First-principles data

With DFT-PBE, we obtain for In$_2$ScSbSe$_3$Te$_3$ (space group Imm2) (remark: doubtful: it includes the strain energy of another functional's geometry) an energy of mixing ΔE$_{mix}$ (reference states: In$_2$Sb$_2$Se$_3$Te$_3$ and In$_2$Sc$_2$Se$_3$Te$_3$, both in space group Imm2) of 21.75 meV atom⁻¹.